Relaxed structures from a DFT study of Cl substituting for Ni at the coincidence interface of NiAl(110) with N-terminated wurtzite AlN(000-1)

They can include metastable forms and reference structures, such as a clean host or a free molecule. Learned potentials proposed many of the starting structures, and made any amorphous part.

A periodic cell (Al98N44Ni54), relaxed in r2SCAN with the first 38 atoms held:
196
Lattice="0 8.0993 0 -11.4542 0 0 0.2327 -0.3445 24.4566" pbc="T T T"
N -10.831 3.317 20.547
N -6.683 7.758 20.545
N -9.78 0.406 20.621
N -1.451 1.138 20.65
N -4.585 1.871 20.622
N -7.696 2.583 20.568
N -2.509 4.079 20.589
N -5.62 4.825 20.615
N -8.712 5.543 20.612
N -0.382 6.274 20.596
N -3.549 7.023 20.559
Al -2.155 5.847 21.09
Al -3.206 0.655 21.216
Al -6.334 1.389 21.159
Al -9.443 2.183 21.192
Al -1.115 2.923 21.241
Al -10.458 5.036 21.162
Al -5.301 6.611 21.161
Al -0.059 -0.08 21.291
Al -4.247 3.633 21.283
Al -7.349 4.309 21.256
Al -8.4 7.311 21.261
Ni -6.362 7.704 23.45
Ni -9.267 3.592 23.529
Ni -3.523 7.71 23.565
Al -10.706 1.596 23.739
Al -7.821 1.606 23.709
Al -4.938 1.633 23.685
Al -2.098 1.623 23.724
Ni -6.432 3.643 23.675
Ni -0.684 3.629 23.657
Ni -3.584 3.658 23.727
Al -7.819 5.661 23.746
Ni -9.199 7.661 23.707
Ni -0.631 7.693 23.741
Al -10.674 5.668 23.791
Al -4.978 5.652 23.759
Al -2.094 5.662 23.805
Al -10.901 3.956 1.229
Al -8.064 3.954 1.231
Al -8.011 8.008 1.224
Al -5.197 8.023 1.188
Al -2.349 8.019 1.244
Ni -9.467 1.908 1.27
Ni -0.903 1.932 1.3
Ni -6.61 1.954 1.267
Ni -3.77 1.962 1.301
Al -5.201 3.966 1.274
Al -2.325 3.969 1.265
Ni -9.449 5.983 1.335
Ni -6.622 5.969 1.343
Ni -3.786 5.997 1.31
Ni -0.882 5.991 1.309
Al -10.898 8.006 1.272
Al -10.915 1.912 3.281
Al -8.039 1.91 3.275
Al -5.173 1.911 3.286
Al -2.322 1.912 3.302
Ni -9.475 3.935 3.268
Ni -6.612 3.937 3.319
Ni -3.747 3.938 3.332
Ni -0.887 3.932 3.292
Al -10.907 5.956 3.329
Al -8.043 5.957 3.344
Al -5.178 5.961 3.339
Al -2.315 5.961 3.326
Ni -9.466 7.986 3.295
Ni -6.598 7.984 3.256
Ni -3.759 7.988 3.273
Ni -0.894 7.986 3.291
Ni -9.488 1.887 5.246
Ni -6.586 1.884 5.246
Ni -3.734 1.891 5.313
Ni -0.888 1.881 5.308
Al -10.904 3.913 5.332
Al -8.049 3.914 5.327
Al -10.896 7.961 5.325
Al -8.03 7.953 5.307
Al -5.17 7.954 5.33
Al -2.314 7.956 5.331
Al -5.182 3.912 5.36
Al -2.292 3.913 5.367
Ni -9.489 5.945 5.38
Ni -6.601 5.924 5.372
Ni -3.729 5.919 5.357
Ni -0.868 5.943 5.372
Al -8.035 1.855 7.204
Al -10.912 1.881 7.32
Al -5.176 1.872 7.313
Ni -0.84 7.936 7.342
Al -2.31 1.864 7.369
Ni -9.448 3.868 7.352
Ni -6.653 3.906 7.414
Ni -3.753 3.892 7.389
Ni -0.851 3.877 7.418
Al -8.036 5.909 7.384
Al -5.176 5.919 7.392
Al -2.282 5.91 7.405
Ni -9.456 7.904 7.358
Ni -6.623 7.928 7.36
Ni -3.718 7.941 7.372
Al -10.867 5.856 7.46
Ni -9.429 1.782 9.137
Ni -6.694 1.881 9.205
Al -5.199 7.951 9.328
Al -8.016 -0.111 9.449
Ni -0.833 1.818 9.388
Ni -3.818 1.887 9.409
Ni -10.793 3.835 9.424
Al -5.274 3.917 9.397
Al -2.32 3.874 9.37
Ni -3.732 5.924 9.446
Al -10.81 7.887 9.389
Al -2.21 7.919 9.354
Al -8.168 3.792 9.502
Ni -9.316 5.913 9.523
Ni -6.677 5.937 9.491
Ni -0.783 5.86 9.514
Ni -3.659 -0.074 11.171
Ni -8.136 1.779 11.217
Al -5.573 1.796 11.221
Al -10.555 2.087 11.17
Ni -0.68 -0.048 11.291
Ni -0.964 3.64 11.26
Ni -3.888 3.814 11.278
Al -10.72 5.362 11.318
Al -5.117 6.117 11.325
Al -2.24 5.888 11.407
Al -2.407 1.846 11.454
Al -7.87 5.933 11.555
N -9.51 2.153 12.895
N -6.295 1.508 12.999
N -8.365 7.23 13.038
N -3.181 0.782 13.11
N -7.466 4.559 13.078
N -0.097 -0.024 13.192
N -1.194 2.919 13.189
N -4.28 3.706 13.239
N -10.53 5.186 13.205
N -5.301 6.591 13.163
N -2.183 5.9 13.296
Al -7.742 2.75 13.538
Al -9.767 0.365 13.572
Al -6.672 7.823 13.629
Al -10.882 3.396 13.667
Al -5.685 4.846 13.749
Al -3.553 7.106 13.729
Al -1.414 1.143 13.8
Al -4.566 1.956 13.755
Al -2.539 4.134 13.765
Al -0.447 6.362 13.797
Al -8.818 5.602 13.871
N -9.77 0.409 15.528
N -7.72 2.646 15.488
N -4.59 1.892 15.631
N -10.827 3.352 15.58
N -5.653 4.838 15.64
N -3.562 7.071 15.637
N -6.679 7.804 15.557
N -1.462 1.148 15.666
N -2.508 4.102 15.671
N -8.768 5.575 15.705
N -0.417 6.308 15.685
Al -9.444 2.16 16.142
Al -0.054 -0.027 16.214
Al -3.213 0.713 16.241
Al -6.349 1.454 16.16
Al -1.126 2.913 16.213
Al -4.26 3.659 16.218
Al -7.383 4.371 16.212
Al -10.512 5.104 16.241
Al -2.178 5.867 16.221
Al -5.312 6.607 16.186
Al -8.413 7.352 16.198
N -0.072 -0.008 18.117
N -3.21 0.734 18.131
N -6.339 1.46 18.068
N -9.447 2.177 18.055
N -1.126 2.923 18.106
N -4.263 3.666 18.114
N -7.375 4.385 18.105
N -10.493 5.122 18.127
N -2.17 5.88 18.126
N -5.309 6.611 18.088
N -8.425 7.349 18.093
Al -9.788 0.435 18.714
Al -1.455 1.172 18.73
Al -4.597 1.914 18.706
Al -7.715 2.631 18.674
Al -10.832 3.356 18.668
Al -2.512 4.106 18.689
Al -5.634 4.85 18.705
Al -8.738 5.585 18.7
Al -0.408 6.327 18.691
Al -3.561 7.066 18.667
Al -6.683 7.8 18.658

A periodic cell (Al98ClN44Ni53), relaxed in r2SCAN with the first 38 atoms held:
196
Lattice="0 8.0993 0 -11.4542 0 0 0.2327 -0.3445 24.4566" pbc="T T T"
N -10.831 3.317 20.547
N -6.683 7.758 20.545
N -9.78 0.406 20.621
N -1.451 1.138 20.65
N -4.585 1.871 20.622
N -7.696 2.583 20.568
N -2.509 4.079 20.589
N -5.62 4.825 20.615
N -8.712 5.543 20.612
N -0.382 6.274 20.596
N -3.549 7.023 20.559
Al -2.155 5.847 21.09
Al -3.206 0.655 21.216
Al -6.334 1.389 21.159
Al -9.443 2.183 21.192
Al -1.115 2.923 21.241
Al -10.458 5.036 21.162
Al -5.301 6.611 21.161
Al -0.059 -0.08 21.291
Al -4.247 3.633 21.283
Al -7.349 4.309 21.256
Al -8.4 7.311 21.261
Ni -6.362 7.704 23.45
Ni -9.267 3.592 23.529
Ni -3.523 7.71 23.565
Al -10.706 1.596 23.739
Al -7.821 1.606 23.709
Al -4.938 1.633 23.685
Al -2.098 1.623 23.724
Ni -6.432 3.643 23.675
Ni -0.684 3.629 23.657
Ni -3.584 3.658 23.727
Al -7.819 5.661 23.746
Ni -9.199 7.661 23.707
Ni -0.631 7.693 23.741
Al -10.674 5.668 23.791
Al -4.978 5.652 23.759
Al -2.094 5.662 23.805
Al -10.923 3.981 1.22
Al -8.087 3.982 1.219
Al -2.351 3.995 1.249
Al -8.036 8.04 1.223
Al -2.373 8.048 1.229
Al -5.227 8.052 1.175
Ni -9.487 1.938 1.266
Ni -6.634 1.985 1.271
Ni -3.801 1.988 1.294
Ni -0.926 1.96 1.288
Al -5.229 3.997 1.259
Ni -9.471 6.014 1.32
Ni -6.65 6.003 1.322
Ni -3.809 6.026 1.292
Ni -0.901 6.018 1.296
Al -10.92 8.038 1.271
Ni -3.81 -0.039 3.241
Ni -9.512 4 3.244
Ni -9.501 -0.043 3.294
Ni -6.637 -0.039 3.251
Al -10.959 1.98 3.274
Al -8.076 1.98 3.276
Al -5.221 1.985 3.284
Al -2.378 1.983 3.284
Ni -6.652 4.016 3.306
Ni -3.802 4.008 3.3
Ni -0.94 4.003 3.256
Al -10.954 6.029 3.304
Al -8.083 6.034 3.317
Al -5.221 6.037 3.303
Al -2.368 6.032 3.296
Ni -0.953 8.052 3.279
Al -10.981 -0.026 5.276
Al -8.077 -0.032 5.301
Al -5.219 -0.029 5.311
Al -2.411 -0.026 5.298
Ni -9.539 1.984 5.254
Ni -6.63 1.997 5.275
Ni -3.812 2.009 5.317
Ni -0.987 1.999 5.282
Al -10.982 4.024 5.266
Al -8.101 4.024 5.286
Al -5.235 4.021 5.337
Al -2.388 4.027 5.314
Ni -6.642 6.034 5.317
Ni -3.809 6.037 5.314
Ni -9.549 6.057 5.33
Ni -0.964 6.062 5.345
Al -8.076 2.007 7.226
Ni -9.537 4.001 7.222
Ni -9.6 0.001 7.285
Ni -6.624 -0.046 7.319
Ni -0.969 -0.026 7.272
Al -11.043 2.061 7.268
Ni -1.003 4.062 7.292
Al -8.121 6.089 7.311
Ni -3.812 0.027 7.384
Al -5.276 2.02 7.381
Al -2.381 2.01 7.381
Ni -3.838 4.015 7.383
Ni -6.709 4.058 7.357
Al -10.964 5.98 7.37
Al -5.228 6.064 7.371
Al -2.41 6.066 7.366
Ni -9.496 2.027 9.105
Al -11 -0.048 9.21
Al -8.113 0.102 9.239
Al -2.29 -0.002 9.337
Al -2.421 4.007 9.332
Ni -10.921 4.083 9.286
Al -8.325 4.19 9.305
Al -5.305 0.024 9.403
Ni -6.898 2.175 9.423
Al -5.345 4.081 9.375
Ni -0.933 6.02 9.407
Ni -6.738 6.137 9.397
Ni -9.519 6.256 9.419
Ni -3.892 2.005 9.482
Ni -3.804 6.075 9.458
Cl -11.217 1.909 10.606
Ni -3.641 -0.01 11.176
Al -8.597 2.397 11.245
Ni -1.079 3.805 11.187
Ni -4.008 3.922 11.306
Ni -6.93 4.239 11.266
Al -10.792 5.523 11.257
Al -8.097 6.519 11.289
Ni -0.641 7.746 11.284
Al -5.66 1.97 11.374
Al -2.287 5.928 11.418
Al -5.219 6.167 11.365
Al -2.613 2.022 11.649
N -9.279 2.151 13.003
N -8.31 7.234 13.038
N -1.161 2.875 13.086
N -10.461 5.131 13.115
N -0.032 -0.056 13.168
N -3.136 0.771 13.156
N -6.189 1.445 13.151
N -7.297 4.369 13.246
N -5.243 6.568 13.226
N -4.171 3.63 13.294
N -2.142 5.887 13.313
Al -9.714 0.375 13.574
Al -10.786 3.325 13.582
Al -6.599 7.777 13.694
Al -1.345 1.105 13.782
Al -7.585 2.624 13.766
Al -2.454 4.117 13.79
Al -5.563 4.802 13.785
Al -8.695 5.509 13.76
Al -0.375 6.326 13.777
Al -3.508 7.093 13.76
Al -4.506 1.9 13.866
N -9.726 0.386 15.528
N -10.779 3.316 15.53
N -7.65 2.589 15.645
N -8.709 5.538 15.637
N -6.635 7.765 15.605
N -1.403 1.124 15.653
N -4.53 1.862 15.717
N -2.441 4.073 15.683
N -5.573 4.809 15.681
N -0.359 6.276 15.667
N -3.505 7.052 15.664
Al -0.005 -0.06 16.205
Al -6.288 1.404 16.24
Al -9.41 2.13 16.166
Al -1.062 2.886 16.212
Al -7.323 4.358 16.224
Al -10.449 5.069 16.2
Al -2.118 5.844 16.222
Al -5.256 6.578 16.212
Al -8.381 7.308 16.189
Al -3.144 0.687 16.269
Al -4.196 3.636 16.255
N -0.044 -0.029 18.111
N -6.304 1.436 18.121
N -9.433 2.161 18.072
N -1.093 2.904 18.105
N -4.227 3.652 18.14
N -7.348 4.381 18.117
N -10.459 5.102 18.102
N -2.135 5.862 18.127
N -5.276 6.598 18.107
N -8.405 7.328 18.089
N -3.168 0.716 18.151
Al -9.766 0.418 18.715
Al -1.42 1.156 18.736
Al -4.562 1.898 18.718
Al -7.693 2.621 18.673
Al -10.807 3.346 18.67
Al -2.479 4.092 18.694
Al -5.606 4.838 18.712
Al -8.717 5.57 18.702
Al -0.376 6.308 18.685
Al -3.529 7.05 18.672
Al -6.663 7.776 18.667

A periodic cell (Al98ClN44Ni53), relaxed in r2SCAN with the first 38 atoms held:
196
Lattice="0 8.0993 0 -11.4542 0 0 0.2327 -0.3445 24.4566" pbc="T T T"
N -10.831 3.317 20.547
N -6.683 7.758 20.545
N -9.78 0.406 20.621
N -1.451 1.138 20.65
N -4.585 1.871 20.622
N -7.696 2.583 20.568
N -2.509 4.079 20.589
N -5.62 4.825 20.615
N -8.712 5.543 20.612
N -0.382 6.274 20.596
N -3.549 7.023 20.559
Al -2.155 5.847 21.09
Al -3.206 0.655 21.216
Al -6.334 1.389 21.159
Al -9.443 2.183 21.192
Al -1.115 2.923 21.241
Al -10.458 5.036 21.162
Al -5.301 6.611 21.161
Al -0.059 -0.08 21.291
Al -4.247 3.633 21.283
Al -7.349 4.309 21.256
Al -8.4 7.311 21.261
Ni -6.362 7.704 23.45
Ni -9.267 3.592 23.529
Ni -3.523 7.71 23.565
Al -10.706 1.596 23.739
Al -7.821 1.606 23.709
Al -4.938 1.633 23.685
Al -2.098 1.623 23.724
Ni -6.432 3.643 23.675
Ni -0.684 3.629 23.657
Ni -3.584 3.658 23.727
Al -7.819 5.661 23.746
Ni -9.199 7.661 23.707
Ni -0.631 7.693 23.741
Al -10.674 5.668 23.791
Al -4.978 5.652 23.759
Al -2.094 5.662 23.805
Al -10.919 3.968 1.218
Al -8.084 3.969 1.217
Al -2.339 3.982 1.249
Al -8.033 8.026 1.219
Al -5.215 8.039 1.171
Al -2.363 8.033 1.226
Ni -9.487 1.926 1.262
Ni -0.917 1.944 1.288
Ni -6.631 1.973 1.259
Ni -3.782 1.974 1.286
Al -5.217 3.982 1.258
Ni -9.47 6.001 1.319
Ni -6.642 5.989 1.325
Ni -3.797 6.011 1.294
Ni -0.895 6.003 1.295
Al -10.914 8.022 1.265
Ni -9.516 3.966 3.244
Ni -6.624 8.028 3.23
Ni -3.781 8.022 3.239
Al -10.952 1.945 3.274
Al -8.079 1.942 3.264
Al -5.196 1.949 3.253
Al -2.349 1.948 3.285
Ni -6.645 3.974 3.286
Ni -3.769 3.974 3.303
Ni -0.92 3.968 3.264
Al -10.947 5.991 3.308
Al -8.075 5.996 3.311
Al -5.207 5.997 3.302
Al -2.345 5.996 3.303
Ni -9.509 8.016 3.291
Ni -0.933 8.021 3.271
Ni -6.598 1.937 5.209
Ni -9.553 1.919 5.252
Ni -3.781 1.945 5.283
Ni -0.954 1.951 5.31
Al -10.966 3.965 5.298
Al -8.096 3.963 5.264
Al -5.211 3.964 5.304
Al -2.349 3.97 5.34
Ni -9.542 5.993 5.334
Ni -6.636 5.959 5.318
Ni -3.78 5.973 5.318
Al -10.978 8.014 5.298
Al -8.058 8.002 5.261
Al -5.21 8.004 5.275
Al -2.369 8.012 5.307
Ni -0.938 6.003 5.352
Al -8.023 1.93 7.13
Ni -9.52 -0.082 7.245
Ni -9.487 3.939 7.249
Ni -3.825 -0.094 7.306
Al -5.22 1.943 7.306
Al -2.415 1.935 7.347
Al -11.002 1.971 7.328
Ni -6.681 3.978 7.303
Al -8.1 5.998 7.314
Ni -6.625 7.982 7.292
Ni -0.948 -0.099 7.35
Ni -3.842 3.972 7.362
Ni -0.942 3.955 7.392
Al -10.937 5.913 7.386
Al -5.228 5.994 7.358
Al -2.37 5.969 7.377
Ni -9.366 1.94 9.011
Al -10.893 -0.114 9.224
Al -8.086 0.038 9.239
Ni -6.742 2.05 9.201
Al -5.296 -0.034 9.348
Ni -1.06 1.925 9.315
Al -5.355 4.033 9.349
Al -2.383 7.962 9.29
Ni -10.806 3.846 9.388
Al -2.453 3.938 9.358
Al -8.236 4.021 9.354
Ni -0.848 5.842 9.434
Ni -9.484 6.124 9.422
Ni -6.75 6.1 9.388
Ni -3.904 1.946 9.48
Ni -3.816 6.01 9.471
Ni -3.735 -0.026 11.181
Cl -0.135 0.766 11.176
Al -9.844 2.431 11.194
Ni -1.008 3.704 11.186
Al -5.77 1.971 11.302
Ni -4.063 3.93 11.302
Ni -6.874 4.358 11.274
Al -10.691 5.283 11.273
Al -8.119 6.519 11.32
Al -2.298 5.851 11.368
Al -5.248 6.152 11.356
Al -2.642 2.06 11.626
N -9.459 2.186 13.026
N -3.132 0.784 13.079
N -6.245 1.466 13.085
N -1.191 2.899 13.115
N -8.345 7.265 13.058
N -7.339 4.394 13.204
N -10.485 5.158 13.166
N -2.122 5.912 13.243
N -5.249 6.596 13.205
N -4.192 3.656 13.276
Al -7.688 2.64 13.644
N -0.032 -0.026 13.697
Al -9.727 0.401 13.717
Al -10.865 3.367 13.695
Al -3.498 7.105 13.732
Al -6.623 7.801 13.681
Al -4.548 1.918 13.81
Al -2.478 4.148 13.788
Al -5.598 4.816 13.771
Al -8.72 5.538 13.787
Al -1.393 1.148 13.863
Al -0.389 6.326 13.859
N -9.65 0.413 15.634
N -7.676 2.613 15.575
N -10.808 3.327 15.601
N -3.508 7.068 15.64
N -6.633 7.775 15.592
N -1.489 1.193 15.718
N -4.565 1.873 15.67
N -2.478 4.105 15.679
N -5.593 4.826 15.662
N -8.722 5.549 15.657
N -0.391 6.221 15.741
Al -0.021 -0.04 16.054
Al -6.322 1.427 16.205
Al -9.404 2.154 16.204
Al -4.223 3.643 16.237
Al -7.336 4.358 16.207
Al -5.261 6.591 16.198
Al -8.361 7.31 16.229
Al -3.191 0.708 16.281
Al -1.106 2.922 16.256
Al -10.459 5.077 16.252
Al -2.145 5.856 16.26
N -0.056 -0.014 18.069
N -6.318 1.446 18.101
N -9.432 2.181 18.098
N -1.11 2.928 18.135
N -4.241 3.655 18.128
N -7.349 4.38 18.108
N -10.456 5.112 18.137
N -5.282 6.602 18.098
N -8.397 7.325 18.116
N -3.197 0.724 18.16
N -2.16 5.873 18.151
Al -9.785 0.42 18.692
Al -1.425 1.156 18.713
Al -4.579 1.906 18.716
Al -7.697 2.627 18.678
Al -10.816 3.355 18.68
Al -2.497 4.102 18.703
Al -5.614 4.843 18.704
Al -8.714 5.571 18.71
Al -0.382 6.334 18.666
Al -3.543 7.06 18.679
Al -6.663 7.785 18.666

A slab (Al98ClN44Ni53, net moment 6.8 μB), relaxed in r2SCAN with the first 38 atoms held:
196
Lattice="0 8.0993 0 -11.4542 0 0 0 0 35.66" pbc="T T F"
N -9.78 0.406 13.835
N -4.585 1.871 13.835
N -7.696 2.583 13.781
N -10.831 3.317 13.76
N -2.509 4.079 13.802
N -5.62 4.825 13.829
N -8.712 5.543 13.826
N -0.382 6.274 13.809
N -3.549 7.023 13.772
N -6.683 7.758 13.758
N -1.451 1.138 13.863
Al -2.155 5.847 14.304
Al -3.206 0.655 14.429
Al -6.334 1.389 14.372
Al -9.443 2.183 14.405
Al -10.458 5.036 14.375
Al -5.301 6.611 14.374
Al -1.115 2.923 14.454
Al -4.247 3.633 14.496
Al -7.349 4.309 14.469
Al -8.4 7.311 14.474
Al -0.059 8.02 14.504
Ni -9.267 3.592 16.743
Ni -6.362 7.704 16.664
Ni -3.523 7.71 16.779
Al -7.821 1.606 16.923
Al -4.938 1.633 16.898
Al -2.098 1.623 16.938
Ni -6.432 3.643 16.889
Ni -0.684 3.629 16.87
Ni -3.584 3.658 16.941
Ni -9.199 7.661 16.92
Al -10.706 1.596 16.952
Al -10.674 5.668 17.004
Al -7.819 5.661 16.959
Al -4.978 5.652 16.973
Al -2.094 5.662 17.019
Ni -0.631 7.693 16.954
N -6.326 1.444 6.547
N -4.243 3.665 6.539
N -10.491 5.133 6.515
N -0.078 8.073 6.501
N -3.202 0.722 6.624
N -9.449 2.194 6.629
N -1.124 2.918 6.631
N -7.366 4.394 6.619
N -2.156 5.873 6.64
N -5.283 6.606 6.554
N -8.406 7.347 6.626
Al -9.849 0.407 6.948
Al -1.403 1.105 6.947
Al -4.621 1.937 6.92
Al -5.569 4.858 6.918
Al -0.35 6.331 6.905
Al -6.606 7.797 6.929
Al -7.655 2.588 6.962
Al -10.818 3.434 6.965
Al -2.547 4.087 6.973
Al -8.801 5.559 6.952
Al -3.588 7.039 6.977
N -9.772 0.4 8.892
N -1.465 1.147 8.892
N -4.56 1.859 8.894
N -7.714 2.622 8.902
N -10.828 3.327 8.91
N -2.481 4.087 8.911
N -5.63 4.804 8.892
N -8.729 5.556 8.896
N -0.418 6.29 8.902
N -3.518 7.028 8.921
N -6.675 7.759 8.904
Al -3.197 0.696 9.441
Al -6.317 1.422 9.381
Al -9.447 2.153 9.433
Al -1.121 2.892 9.439
Al -4.247 3.627 9.394
Al -7.361 4.376 9.435
Al -10.489 5.109 9.389
Al -2.142 5.844 9.442
Al -5.292 6.569 9.38
Al -8.407 7.315 9.431
Al -0.08 8.052 9.394
N -6.322 1.446 11.326
N -9.449 2.172 11.346
N -4.25 3.654 11.337
N -10.48 5.123 11.338
N -5.29 6.594 11.326
N -8.425 7.333 11.349
N -0.082 8.081 11.344
N -3.198 0.718 11.366
N -1.13 2.911 11.353
N -7.366 4.388 11.355
N -2.156 5.861 11.37
Al -6.671 7.782 11.837
Al -9.792 0.42 11.903
Al -1.453 1.158 11.92
Al -4.584 1.901 11.886
Al -7.701 2.623 11.862
Al -10.831 3.36 11.854
Al -2.51 4.093 11.882
Al -5.62 4.839 11.889
Al -8.735 5.573 11.894
Al -0.396 6.315 11.871
Al -3.549 7.052 11.851
Ni -9.24 1.584 18.947
Ni -6.387 1.626 18.949
Al -10.669 3.627 18.888
Al -7.839 3.627 18.889
Al -4.981 3.639 18.928
Al -2.1 3.64 18.92
Al -10.671 7.683 18.945
Al -7.789 7.686 18.898
Al -4.975 7.697 18.859
Al -2.121 7.694 18.914
Ni -3.549 1.63 18.978
Ni -0.673 1.609 18.974
Ni -6.403 5.649 19.002
Ni -9.224 5.662 18.995
Ni -3.56 5.671 18.976
Ni -0.651 5.665 18.978
Ni -9.247 3.633 20.918
Ni -0.66 3.639 20.919
Ni -6.385 7.685 20.942
Ni -3.544 7.69 20.946
Al -10.683 1.611 20.96
Al -7.818 1.607 20.962
Al -4.967 1.61 20.968
Al -2.104 1.612 20.97
Ni -6.4 3.635 20.962
Ni -3.54 3.643 20.962
Al -10.682 5.663 20.986
Al -7.825 5.662 20.999
Al -4.965 5.666 20.989
Al -2.098 5.668 20.978
Ni -9.242 7.691 20.985
Ni -0.672 7.693 20.977
Ni -9.262 1.588 22.969
Ni -6.379 1.61 22.977
Ni -3.535 1.606 22.983
Ni -0.668 1.599 22.977
Al -10.682 3.631 22.955
Al -7.833 3.629 22.965
Al -4.969 3.633 22.986
Al -2.09 3.633 22.961
Ni -6.392 5.647 23.009
Ni -9.268 5.669 23.026
Ni -3.526 5.654 22.996
Ni -0.66 5.657 23.012
Al -10.694 7.679 23.01
Al -7.812 7.681 23.004
Al -4.961 7.681 23.005
Al -2.103 7.68 23.012
Ni -9.227 3.604 24.947
Al -10.698 1.642 25.013
Al -7.814 1.601 24.971
Al -4.966 1.613 25.029
Al -2.098 1.594 24.995
Ni -6.431 3.646 25.015
Ni -3.518 3.634 24.966
Ni -0.685 3.621 24.952
Al -7.838 5.666 25.018
Al -4.969 5.672 25.018
Al -2.086 5.685 25.028
Ni -9.272 7.684 25.038
Al -10.68 5.618 25.078
Ni -6.394 7.692 25.062
Ni -3.541 7.689 25.069
Ni -0.63 7.677 25.067
Ni -9.258 1.562 26.92
Ni -10.629 3.721 26.901
Al -4.939 3.663 26.944
Al -2.093 3.684 26.93
Ni -3.476 1.584 27.035
Ni -6.455 1.682 27.006
Ni -0.661 1.676 27.028
Ni -6.456 5.67 27.018
Ni -3.554 5.742 27.029
Al -7.986 3.594 27.114
Ni -0.619 5.72 27.119
Ni -9.202 5.805 27.051
Al -5.041 7.721 27.131
Al -2.036 7.711 27.078
Al -7.819 7.755 27.119
Al -10.68 7.736 27.154
Al -10.506 2.249 28.752
Ni -6.231 3.705 28.847
Ni -3.541 3.653 28.885
Ni -0.851 3.702 28.884
Al -10.481 5.14 28.942
Al -4.99 1.659 28.996
Ni -3.552 7.682 28.972
Al -2.097 1.724 29.112
Al -7.842 5.45 29.058
Al -2.161 5.633 29.058
Al -4.965 5.684 29.098
Cl -2.059 0.13 30.721
